We ran PBE0-D3(BJ)//ωB97X-D3(BJ) on the gas-phase ion-pair formation e⁻ + Rh(hfac)(CO)2 → Rh(hfac)(CO)⁻ + CO⁺ + e⁻ (hfac: hexafluoroacetylacetonato) (remark: not checked against measurements) and found that its thermochemical threshold energy at 0 K is 13.95 eV.

We ran CCSD(T)//ωB97X-D3(BJ) on the reaction WF<sub>3</sub>(OH)(g) + e⁻ → WF<sub>3</sub>(g) + OH⁺(g) + 2e⁻ (remark: not checked against measurements; a ground state's spin is unsure) and found that its thermochemical threshold energy at 0 K is 17.52 eV.

We ran PBE0-D3(BJ)//ωB97X-D3(BJ) on ion-pair production in the gas phase (e + C<sub>2</sub>H<sub>5</sub>F → C<sub>2</sub>H<sub>5</sub>⁺ + F⁻ + e) (parent molecule: fluoroethane) (remark: not checked against measurements) and found that its thermochemical threshold energy at 0 K is 9.63 eV.

When the gas-phase dissociative electron attachment e⁻ + SnEtCl3 → SnCl3 + C2H5⁻ is calculated with ωB97M-V//ωB97X-D3(BJ) (remark: not checked against measurements), the thermochemical threshold energy at 0 K is 3.02 eV.

We ran ωB97M-V//ωB97X-D3(BJ) on the gas-phase dissociative electron attachment e⁻ + AlH(tBu) → Al(tBu) + H⁻ (remark: not checked against measurements) and found that its thermochemical threshold energy at 0 K is 1.12 eV.

We ran B2GP-PLYP-D3(BJ)//ωB97X-D3(BJ) on the gas-phase EI fragmentation pathway Sn(SH)<sub>3</sub> + e⁻ → [Sn(SH)<sub>2</sub>]⁺ + SH + 2e⁻ (remark: not checked against measurements) and found that its thermochemical threshold energy at 0 K is 10.00 eV.

We ran r2SCAN-D4//ωB97X-D3(BJ) on the gas-phase ion-pair formation e⁻ + P2 → P⁺ + P⁻ + e⁻ (parent molecule: diphosphorus) (remark: not checked against measurements) and found that its thermochemical threshold energy at 0 K is 14.67 eV.

We ran ωB97M-V//ωB97X-D3(BJ) on the gas-phase ion-pair formation e⁻ + Ir(allyl)(CO) → Ir(CO)⁻ + allyl⁺ + e⁻ (remark: not checked against measurements) and found that its thermochemical threshold energy at 0 K is 10.00 eV.

When the dissociative (e,2e) reaction of gas-phase NiBr(NH<sub>2</sub>) leading to neutral Ni(NH<sub>2</sub>) and the Br⁺ ion is calculated with PBE0-D3(BJ)//ωB97X-D3(BJ) (remark: not checked against measurements), the thermochemical threshold energy at 0 K is 15.48 eV.

We ran ωB97M-V//ωB97X-D3(BJ) on the reaction CHF<sub>2</sub>CN(g) + e⁻ → CF<sub>2</sub>CN⁺(g) + H(g) + 2e⁻ (parent molecule: difluoroacetonitrile) and found that its thermochemical threshold energy at 0 K is 13.50 eV.

When the gas-phase dissociative ionization e⁻ + CoCl(NH2) → CoCl + NH2⁺ + 2 e⁻ is calculated with PBE0-D3(BJ)//ωB97X-D3(BJ) (remark: not checked against measurements), the thermochemical threshold energy at 0 K is 14.47 eV.

When the dissociative (e,2e) reaction of gas-phase AsF<sub>2</sub>Cl leading to neutral AsF<sub>2</sub> and the Cl⁺ ion is calculated with r2SCAN-D4//ωB97X-D3(BJ) (remark: not checked against measurements), the thermochemical threshold energy at 0 K is 16.55 eV.

When the gas-phase dissociative electron attachment e⁻ + MoCl(OEt) → MoCl⁻ + OEt is calculated with PBE0-D3(BJ)//ωB97X-D3(BJ) (remark: not checked against measurements; a ground state's spin is unsure; a structure keeps a stray imaginary mode), the thermochemical threshold energy at 0 K is 2.27 eV.

When the gas-phase dissociative ionization e⁻ + FeBr(CO) → FeBr⁺ + CO + 2 e⁻ is calculated with PBE0-D3(BJ)//ωB97X-D3(BJ) (remark: not checked against measurements), the thermochemical threshold energy at 0 K is 9.57 eV.

When the gas-phase dissociative ionization e⁻ + Mo(NtBu)2(NH2)2 → Mo(NtBu)(NH2)2⁺ + NtBu + 2 e⁻ is calculated with B2GP-PLYP-D3(BJ)//ωB97X-D3(BJ) (remark: not checked against measurements), the thermochemical threshold energy at 0 K is 11.33 eV.

We ran ωB97M-V//ωB97X-D3(BJ) on the gas-phase DEA reaction IrF<sub>3</sub>Cl + e⁻ → IrF<sub>2</sub>Cl⁻ + F (remark: not checked against measurements; a ground state's spin is unsure) and found that its thermochemical threshold energy at 0 K is 0.17 eV.

When the gas-phase dissociative electron attachment e⁻ + BH(OMe) → BH + OCH3⁻ is calculated with PBE0-D3(BJ)//ωB97X-D3(BJ) (remark: not checked against measurements), the thermochemical threshold energy at 0 K is 3.89 eV.

When the gas-phase dissociative electron attachment e⁻ + La(tBu)Cl2 → LaCl2 + tBu⁻ is calculated with PBE0-D3(BJ)//ωB97X-D3(BJ) (remark: not checked against measurements), the thermochemical threshold energy at 0 K is 2.63 eV.

We ran B2GP-PLYP-D3(BJ)//ωB97X-D3(BJ) on the electron-induced heterolysis SeH(NCO) → SeH⁺ + NCO⁻ in the gas phase (remark: not checked against measurements) and found that its thermochemical threshold energy at 0 K is 8.67 eV.

We ran ωB97M-V//ωB97X-D3(BJ) on the dissociative (e,2e) reaction of gas-phase TaCl<sub>4</sub>(O<sub>2</sub>CH) leading to neutral TaCl<sub>3</sub>(O<sub>2</sub>CH) and the Cl⁺ ion (remark: not checked against measurements) and found that its thermochemical threshold energy at 0 K is 16.73 eV.

When the gas-phase ion-pair formation e⁻ + SiCl3(OMe) → SiCl2(OMe)⁺ + Cl⁻ + e⁻ is calculated with r2SCAN-D4//ωB97X-D3(BJ) (remark: not checked against measurements), the thermochemical threshold energy at 0 K is 8.49 eV.

We ran r2SCAN-D4//ωB97X-D3(BJ) on the reaction H<sub>2</sub>CS(g) + e⁻ → CH<sub>2</sub>⁺(g) + S(g) + 2e⁻ (remark: not checked against measurements) and found that its thermochemical threshold energy at 0 K is 15.94 eV.

We ran ωB97M-V//ωB97X-D3(BJ) on the gas-phase EI fragmentation pathway SnH(SiH<sub>3</sub>) + e⁻ → [SnH]⁺ + SiH<sub>3</sub> + 2e⁻ (remark: not checked against measurements) and found that its thermochemical threshold energy at 0 K is 9.46 eV.

When the dissociative attachment process e + SiClI<sub>3</sub> → I⁻ + SiClI<sub>2</sub> in the gas phase is calculated with r2SCAN-D4//ωB97X-D3(BJ) (remark: not checked against measurements), the thermochemical threshold energy at 0 K is -0.25 eV.

We ran r2SCAN-D4//ωB97X-D3(BJ) on the gas-phase ion-pair formation e⁻ + Ni(CO)3(NCMe) → Ni(CO)3⁻ + MeCN⁺ + e⁻ (NCMe: acetonitrile) (remark: not checked against measurements; the double hybrid and the other functionals disagree) and found that its thermochemical threshold energy at 0 K is 11.02 eV.

When the dissociative attachment process e + TaF<sub>3</sub>(OH) → F⁻ + TaF<sub>2</sub>(OH) in the gas phase is calculated with r2SCAN-D4//ωB97X-D3(BJ) (remark: not checked against measurements), the thermochemical threshold energy at 0 K is 2.75 eV.

When the gas-phase ion-pair formation e⁻ + ZnEt2(NH3) → ZnEt(NH3)⁺ + C2H5⁻ + e⁻ is calculated with ωB97M-V//ωB97X-D3(BJ) (remark: not checked against measurements), the thermochemical threshold energy at 0 K is 8.06 eV.

When the gas-phase dissociative electron attachment e⁻ + TiBr → Ti + Br⁻ is calculated with PBE0-D3(BJ)//ωB97X-D3(BJ) (remark: not checked against measurements; a ground state's spin is unsure), the thermochemical threshold energy at 0 K is 0.82 eV.

We ran PBE0-D3(BJ)//ωB97X-D3(BJ) on the gas-phase EI fragmentation pathway Fe(CO)<sub>3</sub>(PH<sub>3</sub>) + e⁻ → [Fe(CO)<sub>3</sub>]⁺ + PH<sub>3</sub> + 2e⁻ (remark: not checked against measurements; a ground state's spin is unsure) and found that its thermochemical threshold energy at 0 K is 8.27 eV.

When the gas-phase dissociative electron attachment e⁻ + ZnO → Zn + O⁻ is calculated with B2GP-PLYP-D3(BJ)//ωB97X-D3(BJ) (remark: not checked against measurements; the neutral has a lower form), the thermochemical threshold energy at 0 K is -0.32 eV.

We ran B2GP-PLYP-D3(BJ)//ωB97X-D3(BJ) on the gas-phase ion-pair formation e⁻ + C6H5F → Ph⁺ + F⁻ + e⁻ (parent molecule: fluorobenzene) (remark: not checked against measurements) and found that its thermochemical threshold energy at 0 K is 10.21 eV.

When the reaction GeH<sub>3</sub>I(g) + e⁻ → GeH<sub>2</sub>I⁺(g) + H(g) + 2e⁻ is calculated with B2GP-PLYP-D3(BJ)//ωB97X-D3(BJ) (remark: not checked against measurements), the thermochemical threshold energy at 0 K is 10.99 eV.